First-principles data

Mg2Li (#155) by PBE → unit-cell parameter a 5.461 Å, c 15.10 Å, calculated density 1.420 g cm⁻³, average nearest-neighbor distance 3.098 Å, minimum nearest-neighbour distance 3.096 Å
YSc2InN4 (I4/mmm), C substituting for N (next to 1 In, 4 Sc and 1 Y), 1 in 16 by PBEsol → unit-cell parameter a 4.658 Å, c 9.203 Å, average distance from the impurity site to the 6 nearest atoms 2.331 Å, relative variation of the volume per atom 0.608 %
W3GeSi5 (#8), Al_Si center (site 1 of 5), on 1 of 15 sublattice sites by PBEsol → unit-cell parameter a 8.551 Å, length of lattice vector b 3.220 Å, c 9.673 Å, average distance from the impurity site to the 10 nearest atoms 2.646 Å, relative variation of the volume per atom 0.531 %
SnGeSe2 (Pmc21) by rev-vdW-DF2 → unit-cell parameter a 4.033 Å, length of lattice vector b 4.443 Å, c 11.34 Å, calculated density 5.708 g cm⁻³, average nearest-neighbor distance 2.636 Å, average layer spacing d_avg 5.670 Å
ZnLi3 (#225) by r2SCAN (remark: doubtful) → unit-cell parameter a 6.350 Å
PdSe2 (Pa-3), P substituting for Se, 1 in 16 by PBE → unit-cell parameter a 6.239 Å, average distance from the impurity site to the 4 nearest atoms 2.419 Å, relative variation of the volume per atom -1.368 %
ordered In0.25Ga0.75Se0.5S0.5 (#156), P_Se center (site 1 of 2), on 1 of 8 sublattice sites by PBE+D3(BJ) → unit-cell parameter a 3.763 Å, c 15.42 Å, average distance from the impurity site to the 3 nearest atoms 2.322 Å, relative variation of the volume per atom -1.744 %
Cd2SeTe (P3m1) by PBE → unit-cell parameter a 4.518 Å, c 7.395 Å, calculated density 5.481 g cm⁻³, average nearest-neighbor distance 2.725 Å, minimum nearest-neighbour distance 2.679 Å
Cs2Te3 (#36) by PBE → unit-cell parameter a 8.638 Å, length of lattice vector b 12.56 Å, c 8.738 Å, calculated density 4.545 g cm⁻³, average nearest-neighbor distance 3.251 Å, mean Te NN distance 2.834 Å
ordered AgTiSi0.5Ge0.5 (#31) by r2SCAN → unit-cell parameter a 3.813 Å, length of lattice vector b 6.520 Å, c 7.827 Å
NaH (Fm-3m) by PBEsol → unit-cell parameter a 4.791 Å, calculated density 1.449 g cm⁻³, average nearest-neighbor distance 2.396 Å, Na–neighbour distance averaged over the 6 closest atoms 2.396 Å [lab value: a = 4.88 Å (rock salt, X-ray diffraction), density = 1.36 g/cm³ (rock salt, X-ray density)]
AgCl (#166), Cd_Ag center, doped at 1 in 16, biaxially strained by -3% in the (111) plane by PBE → unit-cell parameter a 3.845 Å, c 10.33 Å, average distance from the impurity site to the 6 nearest atoms 2.701 Å, relative variation of the volume per atom 1.867 %
IrNb3 (#223) by r2SCAN → unit-cell parameter a 5.149 Å [lab value: a = 5.131 Å (A15, 298 K)]
Pb3S2Se (#164), In_Pb center (next to 6 S), on 1 of 12 sublattice sites by PBEsol → unit-cell parameter a 4.201 Å, c 10.30 Å, average distance from the impurity site to the 6 nearest atoms 2.841 Å, relative variation of the volume per atom -1.357 %
γ-Sn3N4, Bi_Sn center (4-fold site), on 1 of 12 sublattice sites by PBEsol → unit-cell parameter a 9.115 Å, average distance from the impurity site to the 4 nearest atoms 2.220 Å, relative variation of the volume per atom 2.348 %
Hf2S (#194) by PBEsol → unit-cell parameter a 3.345 Å, c 11.67 Å, calculated density 11.43 g cm⁻³, average nearest-neighbor distance 2.594 Å, minimum nearest-neighbour distance 2.594 Å [lab value: a = 3.37, c = 11.79 Å (anti-2Ha-NbS2 type), density = 11 g/cm³ (x-ray)]